| crystal | space group | method | electron effective mass m* [mₑ] |
|---|---|---|---|
| Cs$_3$KAu$_2$H$_6$ | P-3m1, No. 164 | r2SCAN+rVV10 | 1.60 |
| InAlP$_2$Se$_8$ | P222, No. 16 | r2SCAN+rVV10 | 3.10 |
| LiHgZn$_2$F$_8$ | Cmmm, No. 65 | r²SCAN | 19.00 |
| LaCuTeSe | P21/c | r2SCAN+rVV10 | 0.41 |
| Cu1 H3 O7 S1 Tb1 | Pnma | r²SCAN | 23.00 |
| C$_{11}$H$_{11}$BF$_2$O$_3$S | P-1, No. 2 | r2SCAN+rVV10 | 4.30 |
| Nd2GeCl2 | P-3m1 | r2SCAN+rVV10 | 0.28 |
| NaLi$_2$MnO$_4$ | Pmn2$_1$, No. 31 | r2SCAN+U | 5.70 |
| C$_{17}$H$_{16}$O$_2$S | P-1, No. 2 | r2SCAN+rVV10 | 6.80 |
| ZnScInTe$_3$ | Pnma, No. 62 | r2SCAN+rVV10 | 0.60 |
| CuS$_3$SnY | P2$_1$/m, No. 11 | r²SCAN | 0.83 |
| KErIn2I6 | R3 | r2SCAN+rVV10 | 2.10 |
| TmInSnBr$_6$ | P312, No. 149 | r2SCAN+rVV10 | 1.20 |
| IrBrCl$_2$ | Cm, No. 8 | r2SCAN+rVV10 | 1.80 |
| beta-AuSe | C2/m | HSE06+SOC | 0.21 |
| HgZnTe2 | R3m | r2SCAN+rVV10 | 0.05 |